First-principles data

Crystal & Space group & Functional & 2p orbital population per N atom (occupied states) & Occupied N 2p band center relative to the valence band maximum [eV] \\
\hline
triclinic C$_{13}$H$_{15}$NO$_6$ & P$\bar{1}$ & r2SCAN+rVV10 & 3.9 & -7.14 \\